RPBE gives Sn₆Ge₈Si₅C (space group Pm) (remark: doubtful: it includes the strain energy of another functional's geometry) an energy of formation of 0.23 eV per atom.
RPBE predicts that Pt₃Ni₃Ge₂Si (space group Pm) has an energy of formation of -0.41 eV per atom.
r2SCAN meta-GGA gives lithium tetrachlorogallate (space group C2/m) (remark: doubtful: it includes the strain energy of another functional's geometry) an energy of formation of -1.53 eV per atom.
PET-OMAD-S (machine-learned potential) predicts that InGa₅Al₃Sb₃As₆ (space group P31m) has an energy of formation of -0.24 eV per atom.